Crystal, Space group, Theory, Heat of formation [eV per atom]
Pb2SnSe2Te, I4/mmm, r2SCAN, -0.52